Calculated properties

Within r2SCAN+rVV10, a cubic LaTe(100)/rhombohedral CaCN2(11-20) junction (remark: this method failed a lab check: work of separation) is found to have an interfacial work of separation of 0.543 J m⁻². Fm-3m Au(100) on Pnnm FeSe2(101) was studied in r2SCAN+rVV10, where its minimum distance across the interface d_min equals 2.50 Å and its dipole potential step across the interface equals 0.418 eV. a foordite SnNb2O6(100)/hexagonal WSe2(0001) junction was studied in r2SCAN+rVV10, where its interfacial work of separation equals 0.213 J m⁻², its minimum distance across the interface d_min equals 3.52 Å and its dipole potential step across the interface equals -0.00666 eV. Within dielectric-dependent PBE0, the a-Al0.9Ta0.1O1.6/GaN heterojunction (remark: a learned potential made the glass) is found to have a calculated insulator band gap of 7.16 eV. Ti4ZnN3 in P63/mmc (partner: Zn(0001)) was studied in DFT-PBEsol, where its Wad on Zn(0001) (PBEsol) equals 3.06 J m⁻² and its PBEsol wetting ratio with Zn(0001) equals 3.17. Within r2SCAN+rVV10, a 1T'-MoTe2(001)/scheelite-type HfGeO4(112) junction is found to have a minimum distance across the interface d_min of 2.87 Å and a dipole potential step across the interface of -0.932 eV. Si0.3125Ge0.6875/Si0.75Ge0.25, strained to Si (110) was studied in HSE06 + SOC, where its conduction-band edge of the second layer above that of the first layer equals -0.0522 eV, its valence-band edge of the first layer above that of the second layer equals 0.467 eV, its calculated band gap of the first layer equals 0.492 eV and its calculated band gap of the second layer equals 0.907 eV. Within r2SCAN+rVV10 with HSE06 band edges, a cubic Y2O3(110)/tetragonal CdZnTe2(112) [zincblende (110)] junction is found to have a valence-band edge of the film above that of the substrate of -2.34 eV and a conduction-band edge of the film above that of the substrate of 1.81 eV. Within r2SCAN+rVV10, an orthorhombic Mo2C(101)/tetragonal LuVO4(100) junction is found to have a minimum distance across the interface d_min of 2.09 Å and a dipole potential step across the interface of -0.465 eV. Within r2SCAN+rVV10, a rhombohedral PdCoO2(01-12)/cubic CaO(100) junction, lattice match 2 is found to have a minimum distance across the interface d_min of 2.06 Å and a dipole potential step across the interface of 1.54 eV. P63mc CdSe(10-10) on Ama2 Sr2SnS4(100) was studied in r2SCAN+rVV10, where its interfacial work of separation equals 0.450 J m⁻², its minimum distance across the interface d_min equals 2.58 Å and its dipole potential step across the interface equals 1.05 eV. a cubic GaN(110)/trigonal Si3N4(10-10) junction was studied in r2SCAN+rVV10, where its interfacial work of separation equals 2.77 J m⁻², its minimum distance across the interface d_min equals 1.71 Å and its dipole potential step across the interface equals 0.440 eV. Within r2SCAN+rVV10 with HSE06 band edges, 1L-Mo0.5W0.5Te2/1L-WSTe (remark: this method failed a lab check: barrier for holes) is found to have a valence-band edge of the bottom layer above that of the top layer of 0.262 eV. a rhombohedral Pt3Te4(0001)/fcc Co(110) junction was studied in r2SCAN+rVV10, where its interfacial work of separation equals 1.97 J m⁻², its minimum distance across the interface d_min equals 2.54 Å and its work function of the film minus that of the substrate equals 0.180 eV. an orthorhombic BaPdS2(110)/trigonal CaMg2Sb2(0001) junction was studied in r2SCAN+rVV10 with HSE06 band edges, where its valence-band edge of the film above that of the substrate equals -1.05 eV and its conduction-band edge of the film above that of the substrate equals -1.03 eV. Within DFT-r2SCAN, the VSi2/Si(001) interface is found to have a specific interfacial energy of 1.69 J m⁻².